Calculated properties

When the gas-phase dissociative electron attachment e⁻ + SnH2(OMe2) → SnH2⁻ + Me2O is calculated with r²SCAN-D4//ωB97X-D3(BJ) (remark: not checked against measurements), the minimum energy thermochemically required for the reaction at 0 K is -0.66 eV.

We ran ωB97M-V//ωB97X-D3(BJ) on the gas-phase dissociative electron attachment e⁻ + SiCl3(NEtMe) → SiCl2(NEtMe) + Cl⁻ (remark: not checked against measurements) and found that its minimum energy thermochemically required for the reaction at 0 K is 1.23 eV.

We ran r²SCAN-D4//ωB97X-D3(BJ) on the gas-phase dissociative electron attachment e⁻ + MgCp(SMe) → Mg(SMe) + Cp⁻ (remark: not checked against measurements) and found that its minimum energy thermochemically required for the reaction at 0 K is 1.73 eV.

When the gas-phase dissociative electron attachment e⁻ + SiH2(CO) → SiH(CO)⁻ + H is calculated with B2GP-PLYP-D3(BJ)//ωB97X-D3(BJ) (remark: not checked against measurements), the minimum energy thermochemically required for the reaction at 0 K is 1.43 eV.

When the gas-phase dissociative electron attachment e⁻ + ZrCpH → ZrCp⁻ + H is calculated with r²SCAN-D4//ωB97X-D3(BJ) (remark: not checked against measurements), the minimum energy thermochemically required for the reaction at 0 K is 2.41 eV.

When the gas-phase dissociative ionization e⁻ + Rh(hfac)(C2H4)2 → Rh(C2H4)2 + hfac⁺ (rearranged) + 2 e⁻ (hfac: hexafluoroacetylacetonato) is calculated with B2GP-PLYP-D3(BJ)//ωB97X-D3(BJ) (remark: not checked against measurements), the minimum energy thermochemically required for the reaction at 0 K is 14.35 eV.

When the gas-phase dissociative ionization e⁻ + ZnEt2(SMe2) → ZnEt(SMe2)⁺ + C2H5 + 2 e⁻ is calculated with ωB97M-V//ωB97X-D3(BJ) (remark: not checked against measurements), the minimum energy thermochemically required for the reaction at 0 K is 7.84 eV.

We ran B2GP-PLYP-D3(BJ)//ωB97X-D3(BJ) on formation of a rearranged HOCO2⁺ ion via e⁻ + CO(OH)2 → HOCO2⁺ + H + 2e⁻ in the gas phase (parent molecule: carbonic acid) (remark: this method's mean absolute error is over its lab check's limit; a structure keeps a stray imaginary mode) and found that its minimum energy thermochemically required for the reaction at 0 K is 16.01 eV.

When the gas-phase ion-pair formation e⁻ + TeMe(CF3) → Te(CF3)⁻ + CH3⁺ + e⁻ is calculated with r²SCAN-D4//ωB97X-D3(BJ) (remark: not checked against measurements), the minimum energy thermochemically required for the reaction at 0 K is 9.76 eV.

When the gas-phase dissociative ionization e⁻ + SeO2 → SeO + O⁺ + 2 e⁻ is calculated with PBE0-D3(BJ)//ωB97X-D3(BJ) (remark: not checked against measurements), the minimum energy thermochemically required for the reaction at 0 K is 17.72 eV.

We ran ωB97M-V//ωB97X-D3(BJ) on the gas-phase dissociative electron attachment e⁻ + InH(NEtMe) → In(NEtMe) + H⁻ (remark: not checked against measurements) and found that its minimum energy thermochemically required for the reaction at 0 K is 0.34 eV.

When the gas-phase ion-pair formation e⁻ + ZnCl(hmds) → Zn(hmds)⁺ + Cl⁻ + e⁻ (hmds: bis(trimethylsilyl)amido) is calculated with B2GP-PLYP-D3(BJ)//ωB97X-D3(BJ) (remark: not checked against measurements), the minimum energy thermochemically required for the reaction at 0 K is 8.40 eV.